First-principles data

HISS gives hafnium substituting for indium near the interface of amorphous HfO2 on amorphous In2O3 (d_int = 3.0 Å (in a-In2O3, from interface #1)) (remark: one site in one model; includes a wider rearrangement of the stack; the same calculation in HSE06 missed its lab check) a transition level above valence band of amorphous In2O3 (+3/+1) of 1.56 eV.